Crystal, Space group, Case, Functional, Remark, Result
reaction N2* → 2 N* on Si-terminated CoSi2(111) precovered with 16.1 Si per nm², -, A = 1.12 nm², harmonic transition-state theory on RPBE//rev-vdW-DF2, "the surface itself rearranges; the products may have a lower form, or attract", "common logarithm of the rate constant of the back reaction in s⁻¹ per site, at 300 °C and unit coverages 4.0"
diamond-cubic Ge, Fd-3m, "S_Ge–O_i complex, at the measured lattice, charge 0, C1 symmetry, local vibrational mode: the 3rd highest of 4, mainly a stretch of Ge-S", r2SCAN, -, kinetic energy distribution (KED) fraction for the S atom in the defect 0.80; kinetic energy fraction of the mode localized on a Ge neighbor at 2.32 Å from the defect S 0.12; kinetic energy fraction of the mode localized on a Ge neighbor at 1.75 Å from the defect O 0.04; angle of the mode eigenvector to a ⟨110⟩ axis at the defect's sulfur atom 11 °
Ru(0001) + 1.0 Cl nm⁻² (terrace), -, "etch step *RuO2 + *Cl → RuO2Cl(g) (the Ru is an adatom, and takes Cl from the terrace), cell area 1.01 nm²", RPBE//r2SCAN+rVV10, not checked against measurements; a structure isn't fully relaxed; its electronic state is in doubt, "activation barrier relative to the initial state 1.04 eV; activation energy of the reverse reaction, measured from the adsorbed products 0.19 eV"
an isolated pair of neutral Sr and Cd atoms, -, "lowest electronic state found, relative to the separate atoms", scalar-relativistic CCSD(T), not checked against measurements, pair potential V(r) at r = 0.45 Å 3664.9 eV; pair potential V(r) at r = 0.5 Å 2664.5 eV; pair potential V(r) at r = 0.6 Å 1526.3 eV; pair potential V(r) at r = 0.7 Å 922.3 eV; pair potential V(r) at r = 0.8 Å 558.7 eV; pair potential V(r) at r = 0.9 Å 340.7 eV
a-InGaZnO (In:Ga:Zn = 2:1:1), -, "O atom (bonded to 2 In and 1 Ga; 3.18 Å from the defect) at an O vacancy holding one H (charge +1; as H on metal; the missing O was bonded to 2 In and 2 Zn; nearest metals Zn at 1.8 Å, Zn at 2.0 Å, In at 2.3 Å, In at 2.6 Å and Ga at 3.4 Å)", r2SCAN, "not checked against measurements; a learned potential made the glass; without the cell's charged background, about 0.2 eV higher per unit of positive charge; with the core hole its sign may differ", "initial-state chemical shift of the O 1s binding energy from its mean in the defect-free film -0.03 eV; O 1s binding energy shift in the initial-state approximation, relative to the same atom without the defect 0.23 eV"
the aqueous equilibrium [In(NH3)2(H2O)4]³⁺ + NH3 ⇌ [In(NH3)3(H2O)3]³⁺ + H2O, -, -, r2SCAN-D4/SMD//B3LYP-D4 with 12 explicit outer waters, the same calculation in ωB97M-V/SMD missed its lab check; the method's mean absolute error on like measurements is 1.9 log units, lg K for complex formation at 25 °C 3.2
[Al(C5H9NO2)(OH)(H2O)4]²⁺ dissolved in water, -, "octahedral, singlet, ligand bound by 1 carboxyl O, protonated at amine N; ligand, in any protonation state: L-prolinate", ωB97M-V/SMD//B3LYP-D4 with 12 explicit outer waters, -, total IAO charge on the outer water molecules 0.54 e
cubic Y2O3, Ia-3, "Vac_Y defect, charge +2, spin 3/2, on the Y site with 6 O at a mean 2.28 Å, about C2 symmetry, nucleus: O with 1 O at 1.32 Å and 2 Y at 2.57 to 2.62 Å, 3.67 Å from the atom with the most spin, mean of 2 alike", r2SCAN on HSE06 geometries, the state is in doubt; the ground state is unsure, spin-up minus spin-down electron count in the atom's Voronoi cell 0.468 electrons
bis(hexafluoroacetylacetonato)copper adsorbed on α-cristobalite SiO2(101) with 4.9 single silanols per nm², -, "adsorbed without dissociation, 0.61/nm²", HSE06-D3//r2SCAN+rVV10, the same calculation in r2SCAN+rVV10 missed its lab check, "E_slab+ads − E_slab − E_ads,free -1.15 eV"
zinc-blende ZnTe, -, Ni_Zn defect, r2SCAN+rVV10 with HSE06 band edges, "spin-orbit coupling matters here, and is left out; less sure for a partly filled d or f shell; this method missed its lab check", (0/-1) level relative to the valence band maximum 1.14 eV; (0/-1) level's depth below the conduction band minimum 1.18 eV
dissociation of gaseous Sn(SiCl3)Cl3⁻ into SnCl3⁻ and SiCl3, -, -, ωB97M-V//ωB97X-D3(BJ), not checked against measurements, 0 K dissociation energy 0.87 eV
Mg/Ti co-substituted wurtzite AlN with cation-site fractions of 16.7% Mg and 16.7% Ti, -, "σ = 0, monodomain, single SQS configuration, Al32Mg8Ti8N48", LDA, not checked against measurements, "piezoelectric tensor element e33 2.11 C m⁻²; piezoelectric tensor element e31 -0.66 C m⁻²; piezoelectric tensor element e15 -0.27 C m⁻²; e31,f piezoelectric coefficient of a substrate-clamped film -1.77 C m⁻²"